Computed values

Compound  Functional  Remark  Thermochemical threshold at 0 K [eV]
gas-phase dissociative ionization e⁻ + AlH(OMe)2 → AlH(OMe) + OCH3⁺ (rearranged) + 2 e⁻  CCSD(T)//ωB97X-D3(BJ)  not checked against measurements  12.14
gas-phase dissociative electron attachment e⁻ + Te(SMe)2 → Te(SMe)⁻ + SMe  B2GP-PLYP-D3(BJ)//ωB97X-D3(BJ)  not checked against measurements  0.23
gas-phase dissociative electron attachment e⁻ + GeH2(OMe2) → GeH2⁻ + Me2O  ωB97M-V//ωB97X-D3(BJ)  not checked against measurements  -0.33
the gas-phase dissociative electron attachment e⁻ + LuI2 → LuI + I⁻  PBE0-D3(BJ)//ωB97X-D3(BJ)  not checked against measurements  0.25
dissociative electron ionisation of isolated GaH2(NH3) (products: GaH2, NH3⁺, 2 e⁻)  ωB97M-V//ωB97X-D3(BJ)  not checked against measurements  10.78
the gas-phase dissociative ionization e⁻ + Nb(O)Me → NbMe + O⁺ + 2 e⁻  r2SCAN-D4//ωB97X-D3(BJ)  not checked against measurements  21.30
gas-phase DI channel e⁻ + SnBrI2 → 2e⁻ + SnBrI⁺ + I  PBE0-D3(BJ)//ωB97X-D3(BJ)  not checked against measurements  10.02
ionizing collision of an electron with a free InH(NH2) molecule producing In(NH2) + H⁺ + 2e  r2SCAN-D4//ωB97X-D3(BJ)  not checked against measurements  14.79
gas-phase dissociative electron attachment e⁻ + GeEt3 → GeEt2 + C2H5⁻  ωB97M-V//ωB97X-D3(BJ)  not checked against measurements  2.12
the gas-phase dissociative ionization e⁻ + Hf(NMe2)3(OH) → Hf(NMe2)2(OH)⁺ + NMe2 + 2 e⁻  r2SCAN-D4//ωB97X-D3(BJ)  not checked against measurements  9.42
gas-phase dissociative ionization e⁻ + BEtCl2 → BCl2⁺ + C2H5 + 2 e⁻  PBE0-D3(BJ)//ωB97X-D3(BJ)  not checked against measurements  11.68
electron-impact ion-pair formation from gas-phase BH2(OH2) giving BH(OH2)⁺ and H⁻  PBE0-D3(BJ)//ωB97X-D3(BJ)  not checked against measurements; the neutral has a lower form  9.76